With PET-OMat-S (machine-learned potential), we obtain for a freestanding sheet of Mo2SeS3 a formation enthalpy of -0.8 eV/atom.

With revTPSS, we obtain for CuAgTi2 (P4mm, no. 99) (remark: doubtful: it includes the strain energy of another functional's geometry) a formation enthalpy of -0.1 eV/atom.

Calculations on AlGaIn4N6 (Cm, no. 8) with PBEsol yield a formation enthalpy of -0.3 eV/atom.

With SevenNet-l3i5 (machine-learned potential), we obtain for Al3ScZn2O8 (Cm, no. 8) a formation enthalpy of -2.6 eV/atom.

Calculations on CoMo2MnGe2 (P3m1, no. 156) with vdW-DF-cx (remark: doubtful: it includes the strain energy of another functional's geometry) yield a formation enthalpy of 0.0 eV/atom.

With MACE-MPA-0 (machine-learned potential), we obtain for Hf2LaKO6 (Pmm2, no. 25) a formation enthalpy of -3.5 eV/atom.

Calculations on Al4C2Sn (R3m, no. 160) with r2SCAN+rVV10 (remark: doubtful: it includes the strain energy of another functional's geometry) yield a formation enthalpy of 0.1 eV/atom.

With PBEsol, we obtain for PbSi5C3Ge3 (P3m1, no. 156) a formation enthalpy of 0.1 eV/atom.

Calculations on 2H-WSSe (P63mc) with PBE+D3(BJ) yield a formation enthalpy of -0.8 eV/atom.

Calculations on Nb2TaC3 (P-3m1, no. 164) with MACE-MPA-0 (machine-learned potential) yield a formation enthalpy of -0.6 eV/atom.

With r2SCAN, we obtain for MoW2O9 (Cmmm, no. 65) a formation enthalpy of -2.2 eV/atom.

Measurements on LuCl3 (γ) find a formation enthalpy of -227.9 kcal/mol (298 K). With rev-vdW-DF2, we obtain for LuCl3 (P63/m, no. 176) (remark: doubtful: it includes the strain energy of another functional's geometry) a formation enthalpy of -2.4 eV/atom.